Calculated properties

Task: estimate the r2SCAN+U result for La₂Mn₇O₁₀ (P-1, No. 2).
Answer: maximum atomic magnetic moment μ_max 4.29 μB, net magnetization 0.00 T and magnetic energy difference ΔE = E_other − E_FM (lowest-energy other order) -52 meV per magnetic atom

Q: What does r2SCAN+U give for CdCl₃FeO (Cmcm, No. 63)?
A: The computed bandgap is 2.15 eV.

Task: estimate the PBEsol with independent particles and HSE06's gap result for Ba₃Ho₄O₉ (R32, No. 155) (gap: HSE06, wavelength: 589, thickness: 500).
Answer: polarization anisotropy of the absorption onset 0.31 eV, abs. coeff. (589 nm) 0.00 per μm, ε_∞ (IPA) 3.96 and Abbe number V_d 36.4

Task: estimate the DFT-r2SCAN result for AlIrTh (P-62m, No. 189).
Answer: ρ_calc 12.10 g/cm^3, decomposition energy (negative if stable) -71 meV per atom, cohesive energy 6.58 eV atom⁻¹ and DOS at the Fermi level 0.52 per eV per atom